the reaction SiCl3CH3* → SiCl2CH3* + Cl* on Si-terminated NbSi2(10-12)
functional: optB88-vdW//rev-vdW-DF2
remark: the same calculation in rev-vdW-DF2 missed its lab check
activation barrier from the adsorbed reactant: 0.57 eV
energy of the transition state relative to the gas-phase reactant: 0.03 eV

a-SiO2 with a surface OH coverage of 4.1 per nm², reaction [C4H10O2Si]H* + Ru(EtCp)2 → [C4H10O2Si]Ru(EtCp)* + EtCpH (Ru(EtCp)2 = bis(ethylcyclopentadienyl)ruthenium) at a full inhibitor layer of butyltrihydroxysilane (bound by Si(nBu)(OH)3 + H* → SiC4H11O2* + H2O; 2.8 per nm²), 1.45 nm² cell, gas at 10 Pa
functional: transition-state theory on optB88-vdW//r2SCAN+rVV10
remark: not checked against measurements; one patch of a glass that a learned potential made; the slab has a lower form; with estimated vibrations
log10 of the net rate per site in s⁻¹, ignoring competing reactions (150 °C): -14.8
log10 of the net rate per site in s⁻¹, ignoring competing reactions (250 °C): -12.9
log10 of the net rate per site in s⁻¹, ignoring competing reactions (350 °C): -10.7